r2SCAN run on Rh in Fm-3m, H migration by the interstitial mechanism, at the highest saddle for diffusion in three dimensions, H next to 3 Rh (remark: rough, from a coarse k-mesh) finished: relaxation volume = 3.9 Å3
ωB97M-V/SMD//B3LYP-D4 with no outer waters run on aqueous [Ru(NH3)3(H2O)3]²⁺ ion, octahedral, singlet finished: IAO charge on Ru = 0.80 e, mean charge on an ammine (NH3) ligand from intrinsic atomic orbital analysis = 0.25 e, mean IAO fragment charge per aquo ligand = 0.15 e, max q_IAO(H) = 0.430 e
r2SCAN+rVV10 run on Re (single atom) / free-standing 1L h-BN with one V_N (remark: this method missed its lab check; a second code binds it more weakly) finished: Eb at the lowest-energy site, relative to the free atom (positive = bound) = 5.55 eV, energy at the top of the pass-through barrier, relative to the atom far from the sheet = -1.82 eV
transition-state theory on rev-vdW-DF2//r2SCAN+rVV10 run on bare W(110), reaction [C2H5O]* + Mo(CO)6 → [C2H5O]Mo(CO)5* + CO at a full inhibitor layer of ethanol (bound by EtOH → C2H5O* + ½ H2; 6.7 per nm²), less one molecule per cell,, 1.48 nm² cell, gas at 10 Pa (remark: not checked against measurements; from a constrained structure, not a true saddle; the reference layer relaxed to a lower form; with estimated vibrations) finished: log10[k(250 °C)/s⁻¹] for the adsorbed precursor state reacting = -28.4
ωB97M-V/SMD//B3LYP-D4 with no outer waters and a literature proton hydration energy run on [Ni(C2H7NO)(H2O)4]²⁺(aq) ⇌ [Ni(C2H6NO)(H2O)4]⁺(aq) + H⁺(aq), ligand, in any protonation state: ethanolamine (remark: this method missed its lab check; the method's mean absolute error on like measurements is 4.1 log units) finished: acid dissociation constant (pKa) at 25 °C = 9.7, ΔG° of reaction at 25 °C = 55.6 kJ/mol
HSE06 on r2SCAN geometries run on reduced-density amorphous InGaZnO4 (ρ = 4.75 g cm⁻³), In atom (neighbours O at 2.05, 2.07, 2.10, 2.18 and 2.28 Å; nearest metal Zn at 3.00 Å; 3.04 Å from the defect) at interstitial H (charge 0; as H on metal; nearest metals Zn at 1.7 Å, In at 2.6 Å, In at 2.8 Å, In at 3.0 Å and Ga at 3.2 Å) (remark: a learned potential made the glass; the structure isn't a minimum in HSE06; this method's Ga and In couplings were 30 to 70% too small in two measured radicals; the isotropic part lacks core polarization; this form is never the stable one in HSE06) finished: isotropic hyperfine interaction with the indium-115 nucleus = -25.3 MHz, smallest-magnitude principal value of the ¹¹⁵In hyperfine tensor = -24.4 MHz, second-strongest principal hyperfine coupling to the indium-115 nucleus = -24.9 MHz, ¹¹⁵In hyperfine coupling tensor principal component (largest in magnitude) = -26.5 MHz
DD-r2SCAN run on CuAu-I ordered InGaAs2 in P-4m2, No. 115, point defect V(In), an ordered alloy, in its lowest form at each charge (remark: not checked against measurements) finished: ΔV_rel (q = -2, EF = EV) = -25.6 Å3, defect relaxation volume in charge state -2 at EF = E_CBM = -57.5 Å3, slope of defect formation energy vs. (001) biaxial tensile strain, charge state -2, Fermi level at VBM = 246 meV/%, lower limit over orientations of the formation energy vs. tensile strain slope, [100] uniaxial stress in the tetragonal setting, charge -2, Fermi energy at the valence band edge = 79 meV/%, maximum strain derivative of the defect formation energy over orientations, uniaxial tension along [100] of the tetragonal cell, charge state -2, Fermi level at the VBM = 162 meV/%
HSE06 on r2SCAN geometries run on amorphous In-Ga-Zn oxide (In:Ga:Zn = 1:2:1), Zn atom (bonded to 4 O; 2.92 Å from the defect) at interstitial H (charge +1; as a hydroxyl; nearest metals Ga at 2.4 Å, Ga at 2.4 Å, Zn at 2.4 Å, Ga at 2.7 Å and Zn at 2.9 Å) (remark: such values missed their lab check; a learned potential made the glass) finished: QCC C_Q for Zn-67 = -22.0 MHz
HSE06 on r2SCAN geometries run on In-Ga-Zn oxide (amorphous, 1:3:2 metal atomic ratio), Ga atom (bonded to 4 O; 3.75 Å from the defect) at interstitial H (charge -1; as H on metal; nearest metals Ga at 1.6 Å, Ga at 2.5 Å, Zn at 2.8 Å, Zn at 2.9 Å and Zn at 3.4 Å) (remark: such values missed their lab check; a learned potential made the glass; usually not the lowest form at this charge; includes a lasting rearrangement of the glass) finished: C_Q(⁷¹Ga) = -20.2 MHz
r2SCAN+rVV10 on rescaled PBEsol geometries run on cubic nickel monoaluminide in Pm-3m, No. 221, (100) crystal face, with Al as the outermost atomic layer,, unreconstructed (remark: not checked against measurements) finished: surface formation energy (chemical potentials midway between the pure elements' limits) = 2.36 J/m²
rev-vdW-DF2 run on CHC(ads) → CH(ads) + C(ads) on mixed-terminated (Al/Co) CoAl(110) (remark: this method missed its lab check) finished: activation energy (Ea) relative to the adsorbed reactant state = 1.55 eV
HSE06 run on V_N near the interfaces of Si3N4 on polar-terminated GaN, 4.0 Å into the amorphous Si3N4 from interface 2, the N face, (000-1), of GaN against Si3N4, at a site bonded to 3 Si (remark: one site in one model; shallow levels aren't counted; the defect moves or rebonds away from this site) finished: most stable defect charge state with the Fermi energy at the valence-band maximum of GaN = 3 e, stable charge state for the Fermi level at the GaN conduction band minimum = -1 e
r2SCAN+rVV10 run on isolated tantalum atom on a free-standing hexagonal BN monolayer with a divacancy, where it lands, in a periodic sheet of 70 atoms finished: E_HOMO vs. vacuum level on the side with the atom = -4.28 eV, E_LUMO − E_vac (atom side) = -2.87 eV
r2SCAN run on heavily doped β-Ga2O3 (C2/m) in which Cl occupies 1.67% of the O positions (N_Cl = 9.5×10²⁰ cm⁻³), periodic array of neutral dopants, site beside 3 Ga (1 of them tetrahedral), at the undoped r2SCAN lattice, no spin-orbit coupling (remark: the same calculation in HSE06 missed its lab check) finished: calculated Δ(EC − EV) on doping for the host-like band edges = 0.002 eV
r2SCAN+rVV10 run on HfO2, tetragonal, S.G. P42/nmc, 12.5% of cation sites occupied by Ti, clamped to the polar phase's (001) plane at +2% biaxial strain, in its own lowest orientation, one quasi-random Hf28Ti4O64 cell (remark: this method missed its lab check; the tetragonal cell is distorted, and is tetragonal only on average) finished: average low-frequency dielectric constant at constant strain = 33.5, static permittivity normal to the film at fixed strain, with its fourfold axis in the film's plane = 38.1, lowest eigenvalue of the clamped static dielectric tensor = 18.4, intermediate principal value of the clamped static dielectric tensor = 37.8, ε_max^S (static, largest principal value) = 44.4
ωB97M-V//ωB97X-D3(BJ) run on gaseous B(CF3), name: (trifluoromethyl)boron finished: spin degeneracy of the electronic ground state = 1